compound  space group  functional  remark  ΔH$_f$ [eV atom⁻¹]
trigonal CsLuCdBr$_6$  P312  LDA  -  -1.79
monoclinic CaZn$_2$H$_3$O$_3$F$_3$  Cm  WC  doubtful: it includes the strain energy of another functional's geometry  -2.00